DFT results

According to DFT (PBEsol), the (10-10) surface of CrFe3Sb4 (P-3m1) (6.8 Å film) has a work function of 4.63 eV.

At the PBEsol+SOC level, the (101) facet of PrCo2B2 (I4/mmm, #139) (9.9 Å thin film) (remark: doubtful) shows a D(E) averaged from about 0.2 eV below to about 0.2 eV above E_F of 1.610 states/eV per atom.

At the HSEsol level, a film with its surfaces parallel to the (10-10) planes of Ca2Ag (around 7 angstroms thick, outermost calcium swapped out for strontium) shows a D(E) averaged from about 0.2 eV below to about 0.2 eV above E_F of 0.714 states/eV per atom.

At the r2SCAN meta-GGA level, In substituting for Mg (12-fold site) in Mg9LaGa3 (P-1) (1 in 18) shows a D(E) averaged from about 0.4 eV below to about 0.4 eV above E_F of 0.381 states/eV per atom.